Calculated properties

DFT (PBEsol) gives As1 Cu1 Ge1 P1 (space group R3m, #160) an elastic Debye temperature of 298.8 K. DFT (PBEsol) gives TaIrCu2 (space group I4/mmm) a resistivity times mean free path, ρλ (mean over directions) of 10.10 10⁻¹⁶ Ω m², a resistivity times mean free path, ρλ (in the basal plane) of 7.517 10⁻¹⁶ Ω m², a resistivity times mean free path, ρλ (along c) of 32.37 10⁻¹⁶ Ω m², a Poisson's ratio (Hill average) of 0.343, a longitudinal speed of sound in a polycrystal of 4.786 km/s and a transverse speed of sound in a polycrystal of 2.339 km/s. DFT (LDA) predicts that Nb1 W2 (space group Cmcm, #63) (-2.4% biaxial strain parallel to (100)) has a density of states within about 0.2 eV of the Fermi level of 0.415 states/eV per atom, an energy relative to the unstrained cell of 31.66 meV/atom and a mean in-plane stress, positive in tension of -13.42 GPa. DFT (r2SCAN) gives Al3 Ni2 Pt1 (space group Cmmm, #65) (lattice fixed to that of Ni₂CuAl₃) a lowest optical phonon at the zone centre (negative if imaginary) of 97.27 cm⁻¹. hybrid DFT (HSE06) gives Al2 As4 B1 Ga1 (space group P3m1, #156) a mean electron effective mass of 0.14 m_e. QSGW predicts that O8 Sb2 Sn1 Sr1 (space group C2/m, #12) has a calculated smallest direct gap of 5.161 eV. DFT (PBEsol) predicts that CsKNaAs (space group P-3m1) has a shear modulus (Hill average) of 8.24 GPa, a Young's modulus (Hill average) of 20.28 GPa, an elastic constant C11 of 30.69 GPa, an elastic constant C12 of 10.42 GPa and an elastic constant C13 of 8.50 GPa. DFT (PBEsol) predicts that TiSi6C7 (space group R3m) has a lowest optical phonon at the zone centre (negative if imaginary) of 67.17 cm⁻¹, a mean electronic relative permittivity of 8.915, a mean lattice thermal conductivity at 300 K of 139.1 W/(m K), a lattice thermal conductivity across the c axis at 300 K of 188.3 W/(m K), a lattice thermal conductivity along the c axis at 300 K of 40.85 W/(m K) and a mean lattice thermal conductivity at 300 K with a single isotope of each element of 158.8 W/(m K). DFT (r2SCAN) predicts that In5GaAs6 (space group P31m) has a formation energy of -0.39 eV/atom. DFT (r2SCAN) gives ordered Sr₀.₅Ca₀.₅Rh₂Sn₂ (space group Cmmm, #65) (+3% uniaxial strain parallel to [001]) a volume of 22.4 Å³/atom. r2SCANh predicts that Ag2 Sn1 Te3 (space group Cmc2₁, #36) has a calculated smallest direct gap of 0.676 eV. DFT (r2SCAN) predicts that Cd1 Hg2 In3 Sb3 Te3 (space group Cm, #8) has a mean distance from the Te site to its 4 nearest neighbours of 2.877 Å. DFT (PBEsol) predicts that Al1 As6 Ga2 In3 (space group Pmm2, #25) has a bulk modulus of 62 GPa. PET-MAD-S 1.6 (machine-learned potential) predicts that C1 N1 Nb2 W2 (space group P3m1, #156) (remark: without LO-TO splitting) has a highest zone-center phonon frequency of 621 cm-1. r2SCAN0 gives Sr6SeTe5 (space group C2/m) a calculated band gap of 3.31 eV. r2SCAN+D3(BJ) gives Ag1 Ga2 Li1 S4 (space group I4̄2m, #121) a mean electron effective mass of 0.26 m_e. DFT (r2SCAN) predicts that AlGa3S4 (space group C2) has a density of 3.587 g/cm³, a mean distance to the nearest neighbour of 2.308 Å, a lattice constant a of 6.452 Å, a lattice constant b of 8.681 Å, a lattice constant c of 6.454 Å and a β of the conventional cell of 111.0 °. hybrid DFT (HSE06) gives WC-type MoP a density of states within about 0.2 eV of the Fermi level of 0.275 states/eV per atom and a mean Fermi velocity of 8.447 10⁵ m/s. optB88-vdW gives Au1 Sc1 Se2 (space group R3m, #160) a formation energy of -0.99 eV/atom. r2SCAN+rVV10 predicts that B1 Cl1 Se1 (space group Amm2, #38) has a volume of 24.0 Å³/atom. hybrid DFT (HSE06) gives Ge3 Si11 (space group I4̄m2, #119) (remark: doubtful: it includes the strain energy of another functional's geometry) a formation energy of 0.01 eV/atom. DD-RSH-CAM gives Ac1 Bi1 Rb2 S4 (space group P2/m, #10) (4 GPa) a calculated smallest direct gap of 3.421 eV. PET-OMat-S (machine-learned potential) predicts that K2TlTaSe4 (space group I-42m) (-2.4% biaxial strain in the (001) plane) has a volume of 32.2 Å³/atom. DFT (r2SCAN) predicts that Al5 Ta3 (space group Fmm2, #42) has a density of states within about 0.2 eV of the Fermi level of 0.562 states/eV per atom. hybrid DFT (HSE06) gives N2 Nb1 Zr1 (space group P4/mmm, #123) (under +2.25% shear between [110] and [001]) (remark: without LO-TO splitting) a highest zone-center phonon frequency of 537 cm-1. r2SCAN+rVV10 predicts that Ga2AlB2N5 (space group Imm2) (remark: doubtful) has a hole mass (harmonic mean over directions) of 0.788 m_e. Measurements on FeAl2 (P-1) find a formation enthalpy of -81.59 kJ/mol (298 K). DFT (r2SCAN) gives MoSi2-type FeAl₂ a formation energy of -0.27 eV/atom. r2SCAN+rVV10 gives Mo1 Se2 (space group P6₃mc, #186) a volume of 20.3 Å³/atom. DFT (r2SCAN) gives ordered K₂RbAu₂Br₀.₅Cl₀.₅ (space group I4̄m2, #119) a calculated band gap of 0.71 eV. DFT (PBEsol) predicts that Ca1 Cd2 Se4 Zn1 (space group R3m, #160) has a volume of 28.0 Å³/atom. hybrid DFT (HSE06) predicts that cubic CdO₂ (-3.6% biaxial strain in (110), no Poisson relaxation) has a calculated band gap of 3.29 eV. hybrid DFT (HSE06) gives Bi1 F1 O2 Pb1 (space group P2₁/m, #11) a formation energy of -1.48 eV/atom.